DFT results

Y₂Pt₃AgGe₄ (space group P4̄m2, no. 115), neutral antisite Y on the Pt sublattice (5-fold site), 30-atom cell, from the pure elements; TPSS (remark: doubtful: it includes the strain energy of another functional's geometry); ΔEf 2.94 eV
Ta₃MoC₂ (space group P3m1, no. 156), neutral missing Ta atom (site 2 of 3), 24-atom cell, from the pure elements; MS0 (remark: doubtful: it includes the strain energy of another functional's geometry); ΔEf 4.85 eV
NiAl6 (space group R-3), neutral Ni-on-Al antisite, 63-atom cell, Ni-rich; OFR2 (remark: doubtful: it includes the strain energy of another functional's geometry); ΔEf -1.06 eV
V₁₅W (space group Cmmm, no. 65), neutral missing vanadium atom (site 1 of 7), 32-atom cell, W-rich; PBEsol; ΔEf 2.90 eV
CrRu₅ (space group Cm, no. 8), neutral antisite Cr on the Ru sublattice (site 1 of 5), 36-atom cell, Cr-rich; MACE-MPA-0 (machine-learned potential); ΔEf 0.17 eV
HfTi₂C₃ (space group I4/mmm, no. 139), neutral missing C atom (next to 4 Hf and 2 Ti), 30-atom cell, from the pure elements; PBEsol; ΔEf 0.83 eV
Nb2W3MoC6 (space group Pmm2), neutral W vacancy (site 3 of 3), 48-atom cell, from the pure elements; PET-OMat-S (machine-learned potential); ΔEf 6.20 eV
MgY₄AuZn₂ (space group R3̄m, no. 166), neutral missing Mg atom, 32-atom cell, from the pure elements; HSE06 (remark: doubtful: it includes the strain energy of another functional's geometry); ΔEf 1.28 eV
FrTl₂In (space group P2₁/m, no. 11), neutral missing In atom, 32-atom cell, from the pure elements; PET-MAD-S 1.6 (machine-learned potential); ΔEf 0.48 eV
Na₂CaZn₂O₄ (space group C2/m, no. 12), neutral Li at an interstitial site, 27-atom cell, from the pure elements; SCAN (remark: doubtful: it includes the strain energy of another functional's geometry); ΔEf 0.32 eV
WMoS₂Te₂ (space group P3̄m1, no. 164), neutral missing Te atom (site 2 of 2), 48-atom cell, from the pure elements; rVV10; ΔEf 1.62 eV
Ra₂LaOsO₆ (space group Fm3̄m, no. 225), neutral Cu at an interstitial site, 30-atom cell, from the pure elements; r²SCAN (remark: not the ground state); ΔEf 3.90 eV
Mg₃Ir₂PtIn₃ (space group P6̄2m, no. 189), neutral antisite Pt on the Ir sublattice, 27-atom cell, from the pure elements; OFR2 (remark: doubtful: it includes the strain energy of another functional's geometry); ΔEf -0.79 eV
Ba9In4N (space group P-1), neutral Ba-on-In antisite, 28-atom cell, from the pure elements; HSE06 (remark: doubtful: it includes the strain energy of another functional's geometry); ΔEf 1.13 eV
La₂YSc (space group Cm, no. 8), neutral missing Y atom, 36-atom cell, from the pure elements; PET-MAD-S 1.6 (machine-learned potential); ΔEf 1.48 eV
GaAl₅P₄As₂ (space group P3m1, no. 156), neutral antisite Ga on the P sublattice (site 1 of 4), 36-atom cell, from the pure elements; r²SCAN; ΔEf 3.82 eV
Sr₄BiTe₃ (space group Pm3̄m, no. 221), neutral antisite Te on the Sr sublattice (next to 2 Bi and 4 Te), 32-atom cell, from the pure elements; MACE-MPA-0 (machine-learned potential); ΔEf 3.55 eV
GeBiSbTe4 (space group P2), neutral Bi-on-Te antisite (next to 1 Bi, 1 Ge and 2 Sb), 28-atom cell, from the pure elements; r²SCAN; ΔEf 0.65 eV
Zr₄C₃O (space group Cmmm, no. 65), neutral missing O atom, 32-atom cell, from the pure elements; LDA (remark: doubtful: it includes the strain energy of another functional's geometry); ΔEf 5.80 eV
KP₂BiSe₆ (space group P2₁, no. 4), neutral antisite Se on the Bi sublattice, 40-atom cell, from the pure elements; r²SCAN; ΔEf 2.38 eV
Si₃C (space group P3̄m1, no. 164), neutral antisite C on the Si sublattice (next to 3 C), 32-atom cell, Si-rich; r2SCAN-L; ΔEf 3.40 eV
YFe₂GeP (space group I4mm, no. 107), neutral missing Y atom, 25-atom cell, from the pure elements; SCAN+rVV10 (remark: doubtful: it includes the strain energy of another functional's geometry); ΔEf 4.90 eV
In6Al7 (space group R-3m), neutral Al vacancy (12-fold site), 26-atom cell, Al-rich; mBEEF (remark: doubtful: it includes the strain energy of another functional's geometry); ΔEf 0.19 eV
VAl₁₂ (space group Im3̄, no. 204), neutral missing Al atom, 52-atom cell, Al-rich; HSE06 (remark: doubtful: it includes the strain energy of another functional's geometry); ΔEf 0.76 eV